Computed values

A neutral Zr vacancy in ZrS2I2 (C2/m) (30-atom cell) was studied in HSE06+D3(BJ) (remark: doubtful: a hybrid seldom loses a moment, so this one has probably kept a false state from its start), where its computed widest band gap in the vicinity of the Fermi level equals 0.593 eV, its computed ε(lowest unoccupied) − ε(highest occupied) equals 0.396 eV, its total magnetization of the cell equals 0.001 μ_B and its largest local magnetic moment (spin contribution) equals 0.327 μ_B.

The Au_Hg defect (site 2 of 2) in AlHg2CuS4 (I-4, No. 82) (substituted fraction x = 1/10) was studied in HLE16, where its total magnetization of the cell equals 1 μ_B and its largest local magnetic moment (spin contribution) equals 0.134 μ_B.

Within HSE, the Li_i^0 defect in Ru2Ba3LiO9 (P-3m1, No. 164) (30-atom simulation cell) is found to have a DOS within ~0.4 eV of EF of 0.325 states/eV per atom.

Ga2CuAsTe2 (F222, No. 22) was studied in rVV10, where its cell volume per atom equals 27.3 Å³ per atom.

Within r²SCAN, Zn6Cd6S9TeSe2 (P31m, No. 157) is found to have a hole eff. mass (directional harmonic avg.) of 0.373 m_e and a formation energy referenced to the P3m1 phases of Cd2Zn2S3Se and Cd2Zn2S3Te of -1.403 meV/atom.

Within HSE, the (010) surface of Al5As3Sb2 (Cm) (4.2 Å film) is found to have a valence band maximum below the vacuum level of 5.83 eV.

GaAg2S3 (Cc, No. 9) was studied in TM, where its DOS within ~0.4 eV of EF equals 0.527 states/eV per atom.

Within GGA-PBEsol, the Mn_Pd defect in PdTa (P4/nmm, No. 129) (substituted fraction x = 1/16) is found to have a DOS within ~0.4 eV of EF of 0.591 states/eV per atom.